Computed values

wurtzite GaN in P63mc, Co on Ga's site, charge 0, spin 2, about Cs symmetry, nucleus: Ga with 4 N at 1.94 to 1.96 Å, 3.18 Å from the atom with the most spin by DD-PBE0 on HSE06 geometries (remark: the isotropic part lacks core polarization) -> isotropic hyperfine parameter a(⁶⁹Ga) 3.85 MHz, ⁶⁹Ga anisotropic hyperfine parameter b (A∥ = a + 2b) 1.43 MHz
β-Ga2O3 in C2/m, C on O's site next to a vacancy of O, charge +1, spin 1/2, on the O site with 3 Ga at a mean 1.91 Å and the O site with 4 Ga at a mean 2.01 Å, about Cs symmetry, nucleus: Ga with 3 O at 1.87 to 1.89 Å and 1 C at 1.94 Å, 1.94 Å from the atom with the most spin by r²SCAN on HSE06 geometries (remark: this charge is never the stable one; the isotropic part lacks core polarization; in a test radical the isotropic part was over 25% off the all-electron value) -> isotropic hyperfine parameter a(⁶⁹Ga) -123 MHz, ⁶⁹Ga anisotropic hyperfine parameter b (A∥ = a + 2b) 11.4 MHz